Calculated properties

Calculations on Hg2LaNaP2 (space group No. 164) with PET-OMAD-S (machine-learned potential) (remark: doubtful: it relaxed to a cell whose proportions differ from the given one's by over 8%; without LO-TO splitting) yield an ω_max(Γ) of 200 cm⁻¹. With PET-OMat-S (machine-learned potential), we obtain for PRu6Sn5 (space group No. 71) (remark: without LO-TO splitting) an ω_max(Γ) of 212 cm⁻¹. Calculations on La2FeAlO6 (space group C2/m) with MACE-MPA-0 (machine-learned potential) (remark: without LO-TO splitting) yield an ω_max(Γ) of 586 cm⁻¹. Calculations on C22H24Te4 (space group No. 2) with SevenNet-l3i5+D3(BJ) (machine-learned potential) (remark: without LO-TO splitting) yield an ω_max(Γ) of 3158 cm⁻¹. With PET-OMat-S (machine-learned potential), we obtain for Ni2RhSn (space group No. 123) (remark: without LO-TO splitting) an ω_max(Γ) of 240 cm⁻¹. With DFT-LDA, we obtain for Al3AsN2 (space group No. 119) (remark: without LO-TO splitting) an ω_max(Γ) of 629 cm⁻¹. With PET-OMat-S (machine-learned potential), we obtain for Au2CuPbS4 (space group No. 121) (remark: without LO-TO splitting) an ω_max(Γ) of 276 cm⁻¹. Calculations on Al3As4Ga4N3 (space group No. 44) with SevenNet-0 (machine-learned potential) (remark: without LO-TO splitting) yield an ω_max(Γ) of 439 cm⁻¹. Calculations on ordered Sr0.8Ca0.2O (space group No. 87) with PBEsol+D3 (remark: without LO-TO splitting) yield an ω_max(Γ) of 392 cm⁻¹. With rVV10, we obtain for Ge2S3Se (space group Cm) (remark: without LO-TO splitting) an ω_max(Γ) of 403 cm⁻¹. Calculations on C28H20N2O2S2 (space group P21/c) with PET-MAD-S 1.6+D3(BJ) (machine-learned potential) (remark: without LO-TO splitting) yield an ω_max(Γ) of 3214 cm⁻¹. Calculations on C6H4BrNO (space group No. 4) (at 1 GPa) with r²SCAN+D3(BJ) (remark: without LO-TO splitting) yield an ω_max(Γ) of 3241 cm⁻¹. Calculations on V2Au3Zn (space group P4/mmm) with PET-OMat-S (machine-learned potential) (remark: not the ground state; without LO-TO splitting) yield an ω_max(Γ) of 226 cm⁻¹. With PET-OMat-S (machine-learned potential), we obtain for Hg5Se5TeZn (space group No. 143) (remark: without LO-TO splitting) an ω_max(Γ) of 177 cm⁻¹. With PET-OMAD-S (machine-learned potential), we obtain for S8Sn2TiZr (space group No. 12) (remark: without LO-TO splitting) an ω_max(Γ) of 336 cm⁻¹. Calculations on Pt7Ta6 (space group No. 166) with EAM (force field) (remark: without LO-TO splitting) yield an ω_max(Γ) of 197 cm⁻¹.